Computed values

rhombohedral indium(III) chloride (InCl₃) (#148) (at 3 GPa) was studied in MACE-MPA-0+D3(BJ) (machine-learned potential) (remark: without LO-TO splitting), where its top optical phonon equals 298 cm⁻¹. ilmenite-type cadmium metastannate (-1.5% uniaxial strain along [11-20]) was studied in PBEsol, where its volume equals 13 Å³ per atom. Within HSE06, orthorhombic SnV₃C₂Ge₂ (#25) (remark: doubtful: the cell isn't fully relaxed) is found to have a calculated band gap of 0.0 eV. orthorhombic ZrMoN (#31) was studied in r²SCAN+SOC, where its volume equals 14 Å³ per atom. Within HSE06, rhombohedral RbBrCl₂ (#166) is found to have an energy of formation of -1.1 eV per atom. Measurements on RbBrCl2 (phase not stated) find a formation enthalpy of -116.2 kcal/mol (298 K). hexagonal La₂LiZnSi₂ (#187) (on the lattice of La2CuZnSi2) was studied in AM05, where its density of states within about 0.2 eV of the Fermi level equals 0.762 states/eV per atom. SnSi2Ge3 (Cm) was studied in TASK, where its calculated smallest direct gap equals 1.250 eV. monoclinic CdInGaSe₂Te₂ (#5) (at 1 GPa) was studied in HSEsol, where its volume equals 29 Å³ per atom. monoclinic LiO₈ (#8) (+1.5% shear strain between [010] and [100]) was studied in PBEsol, where its lowest optical phonon at the zone centre (negative if imaginary) equals 33.24 cm⁻¹. hexagonal NbAl (#194) was studied in optB88-vdW, where its volume equals 17 Å³ per atom. monoclinic Rb₂HOCl (#11) was studied in r2SCAN, where its lowest optical phonon at the zone centre (negative if imaginary) equals 43.37 cm⁻¹, its mean electronic relative permittivity equals 2.319 and its long-wavelength refractive index (mean over directions) equals 1.523. Ti6O (P-31m) (-2% uniaxial strain along [11-20]) was studied in CHGNet 0.3.0 (machine-learned potential), where its lowest optical phonon at the zone centre (negative if imaginary) equals -115.3 cm⁻¹. InAl3P4 (R3m) was studied in DD-r²SCANH, where its calculated band gap equals 2.1 eV. Within HSE06, tetragonal K₂MgCdAs₂ (#115) is found to have a calculated band gap of 1.3 eV. Within rVV10, gray selenium (-0.75% uniaxial strain along [1-100]) (remark: doubtful: it relaxed to a cell whose proportions differ from the given one's by over 8%) is found to have a lowest optical phonon at the zone centre (negative if imaginary) of 113.9 cm⁻¹. Within PBEsol, Sr2AgMg (P4/mmm) (on the lattice of Sr2AgZn) is found to have a resistivity from phonons at 300 K (in the basal plane) of 17.05 μΩ cm, a resistivity from phonons at 300 K (along c) of 20.70 μΩ cm, an electron-phonon coupling constant λ of 0.396 and an electrons' mean free path at 300 K of 7.338 nm. monoclinic Li₂InAlSeS₃ (#8) was studied in HSE06, where its highest zone-centre vibration of the computed cell equals 453.4 cm⁻¹ and its energy of mixing from Li2InAlSe4 and Li2InAlS4 in the I-42m structure equals 3.258 meV/atom. Within SCAN, rhombohedral Hf₂BTe (#166) (remark: doubtful: it includes the strain energy of another functional's geometry) is found to have an energy of formation of -0.7 eV per atom. OsGa (Pm-3m) was studied in PBEsol, where its volume equals 14 Å³ per atom. SrRhAl4Si2 (P4/mmm) was studied in LDA, where its energy of formation equals -0.6 eV per atom. Within LDA, orthorhombic SiTeS (#24) is found to have an energy of formation of -0.3 eV per atom. monoclinic BaLaF₅ (#15) was studied in HSE06, where its calculated smallest direct gap equals 9.300 eV. Within HSE06, PbSe2 (Pa-3) is found to have a calculated smallest direct gap of 1.204 eV. Ba2CaO3 (C2/c) was studied in r2SCAN, where its energy of formation equals -2.8 eV per atom.